Simulation summary

Ga2Al2Sb3As [Pm] | PET-OMAD-S (machine-learned potential) | shear modulus (Hill average) 29.37 GPa | Young's modulus (Hill average) 74.21 GPa | highest zone-centre vibration of the computed cell 330.1 cm⁻¹ | energy of mixing from GaAlSb2 and GaAlAs2 in the R3m structure 9.291 meV/atom | Poisson's ratio (Hill average) 0.264 | Vickers hardness (empirical estimate) 4.434 GPa
ordered Cd₀.₅Zn₀.₅Cl₂ [C2/m] | MACE-MPA-0+D3(BJ) (machine-learned potential) | shear modulus (Hill average) 9.45 GPa | Young's modulus (Hill average) 24.75 GPa | Poisson's ratio (Hill average) 0.310
Se [C2] | MACE-MPA-0+D3(BJ) (machine-learned potential) | shear modulus (Hill average) 7.23 GPa | Young's modulus (Hill average) 19.41 GPa | Poisson's ratio (Hill average) 0.343 [expt.: Se (amorphous): shear modulus = 3.74 GPa (glass, listed for glass transition range), Young's modulus = 10.3 GPa (293 K), Poisson's ratio = 0.322 (293 K)]
Ti-Ta-Ru compound TiTaRu₂ [P4/mmm] | PET-OMat-S (machine-learned potential) | shear modulus (Hill average) 73.73 GPa | Young's modulus (Hill average) 199.4 GPa | elastic constant C11 327.4 GPa | elastic constant C12 153.6 GPa | elastic constant C13 194.3 GPa | elastic constant C33 288.6 GPa
AlAs₃Ga₄Sb₂ [Cm] | MACE-MPA-0 (machine-learned potential) | shear modulus (Hill average) 28.46 GPa | Young's modulus (Hill average) 72.79 GPa | highest zone-centre vibration of the computed cell 322.8 cm⁻¹ | energy of mixing from Ga4AlSb5 and Ga4AlAs5 in the Imm2 structure 18.89 meV/atom | Poisson's ratio (Hill average) 0.279 | Vickers hardness (empirical estimate) 4.298 GPa
Sr4MgZnN4 [Cmmm] | PBEsol (remark: doubtful: it relaxed to a cell whose proportions differ from the given one's by over 8%) | shear modulus (Hill average) 34.68 GPa | Young's modulus (Hill average) 89.18 GPa | highest zone-centre vibration of the computed cell 682.5 cm⁻¹ | energy of mixing from Sr2ZnN2 and Sr2MgN2 in the I4/mmm structure 7.580 meV/atom | Poisson's ratio (Hill average) 0.286 | longitudinal speed of sound in a polycrystal 5.185 km/s
Pd-Ni compound PdNi₃ [Pmmm] | MACE-MPA-0 (machine-learned potential) | shear modulus (Hill average) 77.33 GPa | Young's modulus (Hill average) 204.1 GPa
cubic CZr | MACE-MPA-0 (machine-learned potential) | shear modulus (Hill average) 187.9 GPa | Young's modulus (Hill average) 459.7 GPa | elastic constant C11 528.3 GPa | elastic constant C12 151.6 GPa | elastic constant C44 187.5 GPa | Poisson's ratio (Hill average) 0.224 [expt.: shear modulus = 166 GPa (polycrystal, 298 K), Young's modulus = 400 GPa (B1), C11 = 472 GPa (single crystal, 298 K, carbon-deficient, ZrC0.89 to ZrC0.94), C12 = 98.7 GPa (rock salt, single crystal), C44 = 159.3 GPa (single crystal, 298 K, carbon-deficient, ZrC0.89 to ZrC0.94), Poisson's ratio = 0.196]
Ni-Al compound Ni₃Al₄ [C2/m] | EAM (force field) | shear modulus (Hill average) 42.04 GPa | Young's modulus (Hill average) 114.2 GPa
AsK₄PZn [R3m] | PET-OMat-S (machine-learned potential) | shear modulus (Hill average) 7.37 GPa | Young's modulus (Hill average) 19.09 GPa | highest zone-centre vibration of the computed cell 379.3 cm⁻¹
sodium lanthanum lutetium oxide Na₂LaLuO₄ [I4̄m2] | MACE-MPA-0 (machine-learned potential) | shear modulus (Hill average) 45.75 GPa | Young's modulus (Hill average) 117.9 GPa | highest zone-centre vibration of the computed cell 426.4 cm⁻¹ | energy of mixing from NaLaO2 and NaLuO2 in the I41/amd structure 17.79 meV/atom | Poisson's ratio (Hill average) 0.289 | longitudinal speed of sound in a polycrystal 5.085 km/s
NaLiCuW2O8 [P1] | SevenNet-0 (machine-learned potential) | shear modulus (Hill average) 32.47 GPa | Young's modulus (Hill average) 83.99 GPa | highest zone-centre vibration of the computed cell 815.0 cm⁻¹ | energy of mixing from Li2CuW2O8 and Na2CuW2O8 in the P-1 structure 6.452 meV/atom | Poisson's ratio (Hill average) 0.293 | longitudinal speed of sound in a polycrystal 4.217 km/s
NiZnAs2Te2 [Pmn21] | PET-OMat-S (machine-learned potential) (remark: doubtful: it relaxed to a cell whose proportions differ from the given one's by over 8%) | shear modulus (Hill average) 12.72 GPa | Young's modulus (Hill average) 35.04 GPa | Poisson's ratio (Hill average) 0.378 | longitudinal speed of sound in a polycrystal 3.395 km/s | transverse speed of sound in a polycrystal 1.506 km/s | elastic Debye temperature 170.6 K
CoPd2Ni5Si8 [Pm] | MACE-MPA-0 (machine-learned potential) | shear modulus (Hill average) 69.64 GPa | Young's modulus (Hill average) 182.5 GPa | Poisson's ratio (Hill average) 0.310 | longitudinal speed of sound in a polycrystal 6.259 km/s | transverse speed of sound in a polycrystal 3.282 km/s | elastic Debye temperature 468.7 K
Cs2Mg2Br3I3 [P-6m2] | PET-OMat-S (machine-learned potential) | shear modulus (Hill average) 3.02 GPa | Young's modulus (Hill average) 8.25 GPa | elastic constant C11 18.70 GPa | elastic constant C12 6.38 GPa | elastic constant C13 3.29 GPa | elastic constant C33 30.65 GPa
scandium niobium silicide ScNbSi [Fmmm] | PET-OMAD-S (machine-learned potential) | shear modulus (Hill average) 78.87 GPa | Young's modulus (Hill average) 194.5 GPa | Poisson's ratio (Hill average) 0.233